At the r²SCAN+rVV10 level, KNbO3(010) covered by Ba3MgNb2O9(11-20) shows an ideal work of separation of 2.61 J/m^2, a minimum interfacial distance of 1.90 Å and a dipole potential step across the interface of -0.469 eV.
According to HSE06+SOC, an InGaAs (In content 25%)/Al0.375Ga0.625As0.75Sb0.25 heterostructure grown on GaAs(001) has an Ec(Al0.375Ga0.625As0.75Sb0.25) - Ec(In0.25Ga0.75As) of 0.574 eV, an Ev(In0.25Ga0.75As) - Ev(Al0.375Ga0.625As0.75Sb0.25) of -0.112 eV, a calculated Eg(In0.25Ga0.75As) of 0.950 eV and a calculated Eg(Al0.375Ga0.625As0.75Sb0.25) of 1.41 eV.
At the r²SCAN+rVV10 level, P63mc CdSe(10-10) on F-43m CdS(111)A shows an ideal work of separation of 0.620 J/m^2, a minimum interfacial distance of 2.65 Å and a dipole potential step across the interface of 0.923 eV.
At the r²SCAN+rVV10 level, Bi3CuTi2Zr3 (P63/mcm) (remark: the magnetic order is undecided) shows a largest atomic magnetic moment of 0.32 μ_B, a net magnetization of 0.00 T, a magnitude of the spin polarisation P at the Fermi energy of 0.00 % and an energy of the lowest non-ferromagnetic order relative to the ferromagnetic state of -1 meV per magnetic atom.
According to r²SCAN+rVV10 with HSE06 band edges, the BaSO4(001) (baryte structure)/Co(0001) interface has an n-type Schottky barrier height of 4.00 eV.
At the r²SCAN+rVV10 level, TiN(100) covered by PaIr3(100) shows an ideal work of separation of 3.97 J/m^2, a minimum interfacial distance of 2.07 Å and a Φ(PaIr3) − Φ(TiN) of 2.39 eV.
According to r²SCAN, the In3Ti–a-ZrO2 interface (remark: a learned potential made the glass) has a Φm of the separated electrode of 3.88 eV and an unrelaxed W_sep of 0.879 J/m^2.
According to r²SCAN+rVV10 with HSE06 band edges, monoclinic MoO2(10-1)/AlAs(110) (remark: this method failed a lab check: a barrier's change between two metals on one substrate) has an n-type Schottky barrier height of 1.29 eV and a p-type Schottky barrier height of 0.690 eV.
According to r²SCAN+rVV10 with HSE06 band edges, a ZrCl2(0001)/ZnO(0001)A heterostructure has an Ev(ZrCl2) - Ev(ZnO) of 1.46 eV and an Ec(ZrCl2) - Ec(ZnO) of 0.309 eV.
At the r²SCAN+rVV10 level, Cu(111) covered by NiSi(001), fit 3 shows an ideal work of separation of 3.07 J/m^2, a minimum interfacial distance of 2.21 Å and a Φ(NiSi) − Φ(Cu) of -0.295 eV.
At the HSE06+SOC level, a Hg0.3125Zn0.625Cd0.0625S0.625Se0.375/Hg0.3125Zn0.6875S0.9375Se0.0625 heterostructure grown on Hg0.3125Zn0.6875S0.9375Se0.0625(110) shows an Ec(Hg0.3125Zn0.6875S0.9375Se0.0625) - Ec(Hg0.3125Zn0.625Cd0.0625S0.625Se0.375) of 0.0873 eV, an Ev(Hg0.3125Zn0.625Cd0.0625S0.625Se0.375) - Ev(Hg0.3125Zn0.6875S0.9375Se0.0625) of 0.278 eV, a calculated Eg(Hg0.3125Zn0.625Cd0.0625S0.625Se0.375) of 1.68 eV and a calculated Eg(Hg0.3125Zn0.6875S0.9375Se0.0625) of 2.04 eV.
According to r²SCAN with HSE06 band edges, the Cu3W–a-SiO2 interface (remark: a learned potential made the glass; doubtful) has a p-type Schottky barrier height of 5.33 eV.
According to r²SCAN+rVV10 with HSE06 band edges, 1L-ZrS2 contacted by Mg(0001) (remark: this method failed a lab check: a barrier's change between two contacts, against spectra) has an n-type Schottky barrier height of 0.339 eV and a p-type Schottky barrier height of 1.65 eV.
At the r²SCAN+rVV10 with HSE06 band edges level, a ZnSe(110)/AgCoO2(10-10) heterostructure shows an Ev(ZnSe) - Ev(AgCoO2) of 0.443 eV and an Ec(ZnSe) - Ec(AgCoO2) of -0.0108 eV.
According to r²SCAN+rVV10, P63/mmc InSe(0001) on I41/amd TbPO4(100) has an ideal work of separation of 0.299 J/m^2, a minimum interfacial distance of 3.04 Å and a dipole potential step across the interface of -0.0132 eV.
At the r²SCAN+rVV10 with HSE06 band edges level, a BeO(10-10)/BaAl2O4(10-10) heterostructure, fit 2 shows an Ev(BeO) - Ev(BaAl2O4) of -0.264 eV and an Ec(BeO) - Ec(BaAl2O4) of 3.70 eV.
At the r²SCAN+rVV10 with HSE06 band edges level, HoAs(100)/YCuS2(100) (remark: this method failed a lab check: a barrier's change between two metals on one substrate; 4f levels left out) shows an n-type Schottky barrier height of 1.08 eV and a p-type Schottky barrier height of 1.57 eV.
According to r²SCAN+rVV10 with HSE06 band edges, an AlP(110)/SrTiO3(110) heterostructure has an Ev(AlP) - Ev(SrTiO3) of 2.91 eV and an Ec(AlP) - Ec(SrTiO3) of 1.84 eV.
According to HSE06+SOC, GaSb/Cd0.9375Mg0.0625Se on GaSb(110) (remark: this method failed a lab check: barrier for electrons) has an Ec(Cd0.9375Mg0.0625Se) - Ec(GaSb) of -0.647 eV.
At the r²SCAN+rVV10 level, Ta3N5(001) covered by BaCu2S2(100) shows an ideal work of separation of 1.97 J/m^2, a minimum interfacial distance of 1.91 Å and a dipole potential step across the interface of 0.680 eV.
According to r²SCAN+rVV10, FeNi3(110) covered by Sn(110) has an ideal work of separation of 3.13 J/m^2, a minimum interfacial distance of 2.51 Å and a Φ(Sn) − Φ(FeNi3) of 0.0929 eV.
According to r²SCAN+rVV10 with HSE06 band edges, InOBr on SbI3 has an Ec(InOBr) - Ec(SbI3) of -0.280 eV.
According to r²SCAN+rVV10, monoclinic BiVO4(11-1) covered by B6As(01-12) has an ideal work of separation of 2.21 J/m^2, a minimum interfacial distance of 1.40 Å and a dipole potential step across the interface of 1.32 eV.
At the r²SCAN+rVV10 with HSE06 band edges level, a BaCu2O2(001)/Sr2Ta2O7(010) heterostructure shows an Ev(BaCu2O2) - Ev(Sr2Ta2O7) of 3.03 eV and an Ec(BaCu2O2) - Ec(Sr2Ta2O7) of 1.26 eV.
According to r²SCAN+rVV10 with HSE06 band edges, Pm-3n Nb3Ge(100) on Pca21 ZrO2(100) (remark: this method failed a lab check: a barrier's change between two metals on one substrate) has an n-type Schottky barrier height of 0.942 eV and a p-type Schottky barrier height of 4.56 eV.
At the r²SCAN+rVV10 level, P63/mmc Tb(10-10) on I4/mmm Ba2SnO4(001) (remark: this method failed a lab check: work of separation) shows an ideal work of separation of 1.13 J/m^2.
At the r²SCAN+rVV10 with HSE06 band edges level, Au(111)/BaSiN2(010) (remark: this method failed a lab check: a barrier's change between two metals on one substrate) shows an n-type Schottky barrier height of 3.71 eV and a p-type Schottky barrier height of 0.426 eV.
According to r²SCAN, the (011) surface of Ti2GaGe3 (C222) has an E_vac − EF of 4.32 eV.
At the r²SCAN+rVV10 level, RbI(110) covered by MgSe2(110) shows an ideal work of separation of 0.438 J/m^2, a minimum interfacial distance of 2.89 Å and a dipole potential step across the interface of 1.43 eV.
According to r²SCAN+rVV10 with HSE06 band edges, an Y2SiO5(10-1)/ZrGeO4(112) heterostructure has an Ev(Y2SiO5) - Ev(ZrGeO4) of 0.248 eV and an Ec(Y2SiO5) - Ec(ZrGeO4) of 0.986 eV.
At the r²SCAN with HSE06 band edges level, the Pb3Tc–a-HfO2 interface (remark: a learned potential made the glass; doubtful) shows a p-type Schottky barrier height of 3.78 eV.
At the r²SCAN+rVV10 with HSE06 band edges level, a MoSe2(0001)/MgNb2O6(100) heterostructure shows an Ev(MoSe2) - Ev(MgNb2O6) of 1.37 eV and an Ec(MoSe2) - Ec(MgNb2O6) of -2.41 eV.